{"formula": "SiFI₃ on Si-terminated tetragonal MoSi₂(112)", "xc": "r2SCAN+rVV10//rev-vdW-DF2", "remark": "the same calculation in rev-vdW-DF2 missed its lab check on binding energies; an adsorbate has partly split", "free energy of adsorption with harmonic vibrational contributions at 200 °C and 10 Pa [eV]": -0.50, "free energy of adsorption with harmonic vibrational contributions at 300 °C and 10 Pa [eV]": -0.25, "free energy of adsorption with harmonic vibrational contributions at 400 °C and 10 Pa [eV]": 0.00}
{"formula": "Al(EtCp)(CH3)2 adsorbed on Al/Ir-terminated IrAl(110)", "xc": "optB88-vdW//rev-vdW-DF2", "remark": "the same calculation in rev-vdW-DF2 missed its lab check on binding energies", "free energy of adsorption with harmonic vibrational contributions at 200 °C and 10 Pa [eV]": -1.15, "free energy of adsorption with harmonic vibrational contributions at 300 °C and 10 Pa [eV]": -0.79, "free energy of adsorption with harmonic vibrational contributions at 400 °C and 10 Pa [eV]": -0.44}
{"formula": "HCN adsorbed on Mo/N-terminated β-Mo2N(001)", "xc": "RPBE//rev-vdW-DF2", "remark": "the same calculation in rev-vdW-DF2 missed its lab check on binding energies", "free energy of adsorption with harmonic vibrational contributions at 200 °C and 10 Pa [eV]": -0.30, "free energy of adsorption with harmonic vibrational contributions at 300 °C and 10 Pa [eV]": -0.05, "free energy of adsorption with harmonic vibrational contributions at 400 °C and 10 Pa [eV]": 0.20}
{"formula": "SiBr(CH₃)₃/Mo(110)", "xc": "rev-vdW-DF2", "remark": "this method missed its lab check on binding energies", "free energy of adsorption with harmonic vibrational contributions at 200 °C and 10 Pa [eV]": 0.37, "free energy of adsorption with harmonic vibrational contributions at 300 °C and 10 Pa [eV]": 0.61, "free energy of adsorption with harmonic vibrational contributions at 400 °C and 10 Pa [eV]": 0.85}
{"formula": "atomic F adsorbed on Ir(211)", "xc": "rev-vdW-DF2", "remark": "this method missed its lab check on binding energies", "free energy of adsorption with harmonic vibrational contributions at 200 °C and 10 Pa [eV]": -3.25, "free energy of adsorption with harmonic vibrational contributions at 300 °C and 10 Pa [eV]": -3.04, "free energy of adsorption with harmonic vibrational contributions at 400 °C and 10 Pa [eV]": -2.84}
{"formula": "CH₂CHOH/Co(0001)", "xc": "rev-vdW-DF2", "remark": "this method missed its lab check on binding energies", "free energy of adsorption with harmonic vibrational contributions at 200 °C and 10 Pa [eV]": 0.18, "free energy of adsorption with harmonic vibrational contributions at 300 °C and 10 Pa [eV]": 0.45, "free energy of adsorption with harmonic vibrational contributions at 400 °C and 10 Pa [eV]": 0.72}
{"formula": "HCHO adsorbed on Sc/Si-terminated ScSi(010) (axes c < a < b)", "xc": "optB88-vdW//rev-vdW-DF2", "remark": "the same calculation in rev-vdW-DF2 missed its lab check on binding energies", "free energy of adsorption with harmonic vibrational contributions at 200 °C and 10 Pa [eV]": -0.99, "free energy of adsorption with harmonic vibrational contributions at 300 °C and 10 Pa [eV]": -0.74, "free energy of adsorption with harmonic vibrational contributions at 400 °C and 10 Pa [eV]": -0.49}
{"formula": "Al(N(CH₃)₂)2(Me-amd) on Al/Sc-terminated Al₃Sc(111)", "case": "Me-amd: N,N'-dimethylacetamidinate", "xc": "rev-vdW-DF2", "remark": "this method missed its lab check on binding energies", "free energy of adsorption with harmonic vibrational contributions at 200 °C and 10 Pa [eV]": -0.11, "free energy of adsorption with harmonic vibrational contributions at 300 °C and 10 Pa [eV]": 0.24, "free energy of adsorption with harmonic vibrational contributions at 400 °C and 10 Pa [eV]": 0.58}
{"formula": "Ru(chd)(CO)3 adsorbed on Ru(0001)", "case": "chd: 1,3-cyclohexadiene", "xc": "r2SCAN+rVV10//rev-vdW-DF2", "remark": "the same calculation in rev-vdW-DF2 missed its lab check on binding energies", "free energy of adsorption with harmonic vibrational contributions at 200 °C and 10 Pa [eV]": -2.79, "free energy of adsorption with harmonic vibrational contributions at 300 °C and 10 Pa [eV]": -2.45, "free energy of adsorption with harmonic vibrational contributions at 400 °C and 10 Pa [eV]": -2.12}
{"formula": "SiHCl₃/W(110)", "xc": "r2SCAN+rVV10//rev-vdW-DF2", "remark": "the same calculation in rev-vdW-DF2 missed its lab check on binding energies; some starts fell apart, so it may be short-lived", "free energy of adsorption with harmonic vibrational contributions at 200 °C and 10 Pa [eV]": 0.49, "free energy of adsorption with harmonic vibrational contributions at 300 °C and 10 Pa [eV]": 0.73, "free energy of adsorption with harmonic vibrational contributions at 400 °C and 10 Pa [eV]": 0.96}
{"formula": "AlF adsorbed on Al-terminated Al3Ti(110)", "xc": "RPBE//rev-vdW-DF2", "remark": "the same calculation in rev-vdW-DF2 missed its lab check on binding energies", "free energy of adsorption with harmonic vibrational contributions at 200 °C and 10 Pa [eV]": -0.52, "free energy of adsorption with harmonic vibrational contributions at 300 °C and 10 Pa [eV]": -0.29, "free energy of adsorption with harmonic vibrational contributions at 400 °C and 10 Pa [eV]": -0.07}
{"formula": "CH₃CH(CH₃)NCHCHNC(CH₂)CH₃ on the mixed nickel/silicon-terminated NiSi (111) surface", "xc": "rev-vdW-DF2", "remark": "this method missed its lab check on binding energies", "free energy of adsorption with harmonic vibrational contributions at 200 °C and 10 Pa [eV]": -2.54, "free energy of adsorption with harmonic vibrational contributions at 300 °C and 10 Pa [eV]": -2.19, "free energy of adsorption with harmonic vibrational contributions at 400 °C and 10 Pa [eV]": -1.85}
{"formula": "TiCpCl3 adsorbed on Si-terminated C54-TiSi2(111)", "xc": "optB88-vdW//rev-vdW-DF2", "remark": "the same calculation in rev-vdW-DF2 missed its lab check on binding energies", "free energy of adsorption with harmonic vibrational contributions at 200 °C and 10 Pa [eV]": 0.59, "free energy of adsorption with harmonic vibrational contributions at 300 °C and 10 Pa [eV]": 0.85, "free energy of adsorption with harmonic vibrational contributions at 400 °C and 10 Pa [eV]": 1.11}
{"formula": "RuCl4 adsorbed on Ru/Si-terminated CsCl-type RuSi(110)", "xc": "rev-vdW-DF2", "remark": "this method missed its lab check on binding energies", "free energy of adsorption with harmonic vibrational contributions at 200 °C and 10 Pa [eV]": -2.91, "free energy of adsorption with harmonic vibrational contributions at 300 °C and 10 Pa [eV]": -2.62, "free energy of adsorption with harmonic vibrational contributions at 400 °C and 10 Pa [eV]": -2.34}
{"formula": "CH₃ on the mixed aluminum/rhodium-terminated RhAl (110) surface", "xc": "rev-vdW-DF2", "remark": "this method missed its lab check on binding energies", "free energy of adsorption with harmonic vibrational contributions at 200 °C and 10 Pa [eV]": -0.71, "free energy of adsorption with harmonic vibrational contributions at 300 °C and 10 Pa [eV]": -0.47, "free energy of adsorption with harmonic vibrational contributions at 400 °C and 10 Pa [eV]": -0.23}
{"formula": "HBr adsorbed on Al-terminated γ-TiAl(110)", "xc": "rev-vdW-DF2", "remark": "this method missed its lab check on binding energies", "free energy of adsorption with harmonic vibrational contributions at 200 °C and 10 Pa [eV]": 0.70, "free energy of adsorption with harmonic vibrational contributions at 300 °C and 10 Pa [eV]": 0.91, "free energy of adsorption with harmonic vibrational contributions at 400 °C and 10 Pa [eV]": 1.11}
{"formula": "SiCl₂(CH₃)₂/Ni(111)", "xc": "optB88-vdW//rev-vdW-DF2", "remark": "the same calculation in rev-vdW-DF2 missed its lab check on binding energies", "free energy of adsorption with harmonic vibrational contributions at 200 °C and 10 Pa [eV]": 0.55, "free energy of adsorption with harmonic vibrational contributions at 300 °C and 10 Pa [eV]": 0.79, "free energy of adsorption with harmonic vibrational contributions at 400 °C and 10 Pa [eV]": 1.02}
{"formula": "CH₃Cl adsorbed on the Si-terminated HfSi(210) surface (b < c < a)", "xc": "optB88-vdW//rev-vdW-DF2", "remark": "the same calculation in rev-vdW-DF2 missed its lab check on binding energies", "free energy of adsorption with harmonic vibrational contributions at 200 °C and 10 Pa [eV]": 0.28, "free energy of adsorption with harmonic vibrational contributions at 300 °C and 10 Pa [eV]": 0.50, "free energy of adsorption with harmonic vibrational contributions at 400 °C and 10 Pa [eV]": 0.71}
{"formula": "Pt(acac)2 adsorbed on Si-terminated PtSi(011) (axes b < a < c)", "case": "acac: acetylacetonate", "xc": "r2SCAN+rVV10//rev-vdW-DF2", "remark": "the same calculation in rev-vdW-DF2 missed its lab check on binding energies", "free energy of adsorption with harmonic vibrational contributions at 200 °C and 10 Pa [eV]": -1.24, "free energy of adsorption with harmonic vibrational contributions at 300 °C and 10 Pa [eV]": -0.95, "free energy of adsorption with harmonic vibrational contributions at 400 °C and 10 Pa [eV]": -0.67}
{"formula": "O2 adsorbed on Si-terminated ZrSi2(021) (axes c < a < b)", "xc": "optB88-vdW//rev-vdW-DF2", "remark": "the same calculation in rev-vdW-DF2 missed its lab check on binding energies; some starts fell apart, so it may be short-lived", "free energy of adsorption with harmonic vibrational contributions at 200 °C and 10 Pa [eV]": -1.79, "free energy of adsorption with harmonic vibrational contributions at 300 °C and 10 Pa [eV]": -1.54, "free energy of adsorption with harmonic vibrational contributions at 400 °C and 10 Pa [eV]": -1.30}
{"formula": "CH₃NCCH₂ adsorbed on the Si-terminated NiSi₂(111) surface", "xc": "rev-vdW-DF2", "remark": "this method missed its lab check on binding energies", "free energy of adsorption with harmonic vibrational contributions at 200 °C and 10 Pa [eV]": -0.67, "free energy of adsorption with harmonic vibrational contributions at 300 °C and 10 Pa [eV]": -0.37, "free energy of adsorption with harmonic vibrational contributions at 400 °C and 10 Pa [eV]": -0.08}
{"formula": "CH₃NH₂ adsorbed on the Si-terminated TaSi₂(101̄2) surface", "xc": "r2SCAN+rVV10//rev-vdW-DF2", "remark": "the same calculation in rev-vdW-DF2 missed its lab check on binding energies", "free energy of adsorption with harmonic vibrational contributions at 200 °C and 10 Pa [eV]": 0.16, "free energy of adsorption with harmonic vibrational contributions at 300 °C and 10 Pa [eV]": 0.41, "free energy of adsorption with harmonic vibrational contributions at 400 °C and 10 Pa [eV]": 0.66}
{"formula": "SiH₃N(CH₃)₂ on the mixed cobalt/silicon-terminated CoSi (100) surface", "xc": "r2SCAN+rVV10//rev-vdW-DF2", "remark": "the same calculation in rev-vdW-DF2 missed its lab check on binding energies; some starts fell apart, so it may be short-lived; the slab's lower magnetic state isn't used", "free energy of adsorption with harmonic vibrational contributions at 200 °C and 10 Pa [eV]": -0.92, "free energy of adsorption with harmonic vibrational contributions at 300 °C and 10 Pa [eV]": -0.64, "free energy of adsorption with harmonic vibrational contributions at 400 °C and 10 Pa [eV]": -0.35}
{"formula": "CH3CH(CH3)NCCH2 adsorbed on Si-terminated CoSi2(111)", "xc": "RPBE//rev-vdW-DF2", "remark": "the same calculation in rev-vdW-DF2 missed its lab check on binding energies", "free energy of adsorption with harmonic vibrational contributions at 200 °C and 10 Pa [eV]": 0.34, "free energy of adsorption with harmonic vibrational contributions at 300 °C and 10 Pa [eV]": 0.65, "free energy of adsorption with harmonic vibrational contributions at 400 °C and 10 Pa [eV]": 0.95}